Simulation summary

| formula | case | functional | remark | Rh 3d5/2 core-level binding energy (CLBE, Fermi-level reference, aligned to one measured peak) [eV] | Rh 3d5/2 core-level shift with respect to the substrate line [eV] |
|---|---|---|---|---|---|
| pristine Rh(111) | surface Rh atom (bonded to H and 9 Rh, and to N of the adsorbate; 0.1 Å above the adsorbate-free surface's top heavy atom) beside the adsorbed product of the step NH2* → NH* + H* (earlier: NH2 is adsorbed alone), coverage 1.01 per nm² | PBEsol ΔSCF on r2SCAN+rVV10 geometries | the product may have lower forms | 307.15 | -0.07 |